Computed values

| formula | symmetry | method | 365 nm k value of the film | Re(ñ) of the film at 365 nm |
|---|---|---|---|---|
| Pd6 Sb1 Sn1 | P4/mmm, tetragonal | r²SCAN, with independent particles | 2.22 | 1.91 |
| Mg4 O9 V2 | P-3c1, trigonal | r²SCAN+U with the gap of HSE06, with independent particles | 0.01 | 2.61 |
| Sc5 Se4 Si1 | I4/m, tetragonal | r²SCAN, with independent particles | 1.50 | 2.30 |
| Ge2 Sc2 Zn1 | P4/mbm, tetragonal | r²SCAN, with independent particles | 2.72 | 2.68 |
| La2 Se1 Sn1 | R-3m, rhombohedral | r²SCAN, with independent particles | 1.62 | 2.25 |
| NiO | Fm-3m | r²SCAN+U with the gap of HSE06, with independent particles | 0.00 | 2.40 |
| Hf4GaN2 | P63/mmc | r²SCAN, with independent particles | 2.42 | 2.32 |
| As1 Cu1 Si1 Ti1 | P4/nmm, tetragonal | r²SCAN, with independent particles | 2.65 | 3.15 |